HSE06 on r2SCAN geometries run on amorphous oxide of In and Ga in the atomic ratio 3:1, In atom (bonded to 6 O; 2.65 Å from the defect) at interstitial H (charge -1; as a hydroxyl; nearest metals In at 2.3 Å, In at 2.4 Å, In at 2.7 Å, In at 2.9 Å and In at 2.9 Å) (remark: such values missed their lab check, which had only other elements; a learned potential made the glass; metals trap two of the electrons, and in HSE06 such forms are almost never as stable as charge +1) finished: ¹¹⁵In nuclear quadrupole coupling constant (C_Q) = -104 MHz
RPBE//r2SCAN+rVV10 run on adsorbate-free GaAs(110), etch step *AsH2 + *AsH → *As + AsH3(g) (AsH3 forming from AsH2 and a neighbouring AsH; once the site has reacted with 3 HCl), simulation cell of 1.35 nm² (remark: not checked against measurements; the initial surface may have a lower form; the product's form varies between like surfaces) finished: activation energy of the reverse reaction starting from the adsorbed products = 0.54 eV